First-principles data

Crystal; Space group; Case; Method; Length of the most stretched Be–Te bond at 17.5% shear strain [Å]; Length of the most stretched Be–Te bond at 21% shear strain [Å]; Length of the most stretched Be–Te bond at 24.5% shear strain [Å]; Length of the most stretched Be–Te bond at 28% shear strain [Å]; Length of the most stretched Be–Te bond at 29.8% shear strain [Å]; Length of the most stretched Be–Te bond at 30.6% shear strain [Å]
BeTe; F-43m; in shear on (111) along [-1-12], other stresses relaxed; r2SCAN meta-GGA; 2.506; 2.535; 2.578; 2.647; 2.706; 2.739